Simulation summary

formula	space group	theory	net moment [μB per atom]
Cl2CoF2Fe	Cmmm	DFT-LDA	0.24
HfS8Sn2V	C2/m	r2SCAN meta-GGA	0.08